1. a-InGaZnO4 at a low density of 5.24 g/cm³, In atom (bonded to 5 O at 2.00 to 2.64 Å), defect-free, quenched sample 3: r2SCAN (remark: such values missed their lab check, which had only other elements; a learned potential made the glass) C_Q(¹¹⁵In) 357 MHz, EFG asymmetry parameter η 0.65